First-principles data

Crystal & Symmetry & System & Method & Remark & Result \\
\hline
orthorhombic BaPr$_{2}$Cu$_{2}$ & Cmmm, orthorhombic & element: Ba & PBEsol, harmonic & - & one-dimensional root mean square displacement of barium atoms at 298 K (PBEsol) 0.172 Å \\
CsGaP2 & P21 & temperature: 900, carriers: holes, doping: 19 & r2SCAN's bands with HSE06's correction to the gap (with spin-orbit coupling) & - & calculated fundamental gap including spin–orbit effects 2.44 eV \\
trigonal ScAlTeO$_{6}$ & P312, trigonal & - & r2SCAN, quasi-harmonic to first order & - & direction-averaged linear expansion coefficient α$_{L}$(300 K) computed with the r2SCAN functional 5.6 ×10⁻⁶ K⁻¹; mean linear CTE (300–1000 K, r2SCAN) 7.2 ×10⁻⁶ K⁻¹; thermodynamic Gruneisen parameter γ$_{th}$ at room temperature from the r2SCAN meta-GGA 1.09; isochoric temperature derivative of pressure at room temperature from r2SCAN 2.90 MPa/K \\
hexagonal Ta$_{3}$WN$_{4}$ & P$\bar{6}$m2, hexagonal & (10$\bar{1}$0) surface & r2SCAN meta-GGA & - & surface formation energy 2.1 J m-2 \\
trigonal Mo$_{2}$SiSe$_{4}$S$_{2}$ & P$\bar{3}$m1, trigonal & - & HSE06+D3 & - & formation energy from the elements -0.7 eV/atom \\
rhombohedral Ba$_{3}$LaSb$_{3}$ & R3c, rhombohedral & - & HSE06 hybrid DFT & - & calculated electronic band gap 1.1 eV \\
PbZnTe2 & R3m & - & HSE06 hybrid DFT & - & V/N 33 Å^3/atom \\
trigonal Sn$_{3}$SbTe$_{2}$ & P$\bar{3}$m1, trigonal & - & r2SCAN+rVV10 & - & degree of current spin polarization (negative when minority-spin dominated) 0.00 %; v$_{F}$ (rms) 7.62 10⁵ m/s; minimum plasma energy ħω_p over all directions 4.84 eV; electron mean free path–resistivity product λρ_0 17.7 10⁻¹⁶ Ω m²; ρλ along the best axis 17.5 10⁻¹⁶ Ω m²; ρλ along the worst axis 18.0 10⁻¹⁶ Ω m² \\
tetragonal NiAl$_{9}$ & P4/mmm, tetragonal & - & phonons alone in r2SCAN, at 300 K & - & electron λ$_{mfp}$ (300 K, r2SCAN) 16.2 nm \\
LiNbO3-type zinc metatitanate & - & - & r2SCANh & without LO-TO splitting & highest-frequency Γ mode without LO–TO splitting 801 cm⁻¹ \\
trigonal Mg$_{2}$Al$_{2}$S$_{5}$ & P$\bar{3}$m1, trigonal & temperature: 300 & Boltzmann equation in r2SCAN+rVV10 & - & mean phonon thermal conductivity κ$_{ph}$ at room temperature from r2SCAN (van der Waals interactions included for layered and chain compounds) 10.7 W/m-K; lowest directional κ$_{L}$ at room temperature (r2SCAN, phonon BTE) 1.46 W/m-K; highest-to-lowest directional ratio of lattice thermal conductivity κ$_{l}$ at room temperature obtained by solving the BTE with r2SCAN force constants 10.53; mean relative phonon linewidth at room temperature (BTE, r2SCAN) 1.30 %; relative coherence contribution to the lattice thermal conductivity at room temperature (BTE, r2SCAN) 2.00 % \\
tetragonal CdGa$_{2}$SnSb$_{4}$ & I$\bar{4}$, tetragonal & - & r2SCAN+rVV10, with independent particles & - & film k at 365 nm 2.69; optical constant n of the film at a wavelength of 365 nm 3.71 \\
c-Zr3N4 & I-43d & (100) surface & r2SCAN meta-GGA & may be polar & surface formation energy 2.0 J m-2 \\
orthorhombic TiCoB$_{4}$ & Pbam, orthorhombic & - & r2SCAN meta-GGA & - & B$_{0}$ 265 GPa \\
cubic OsTeSe & P2$_{1}$3, cubic & - & r2SCAN+rVV10 & - & ρ 11.08 g/cc; energy relative to the most stable decomposition products 20 meV atom⁻¹; cohesive energy of the solid 4.80 eV/atom \\
LuZnF5 & C2/c & - & PBE0 & - & calculated electronic band gap 8.5 eV \\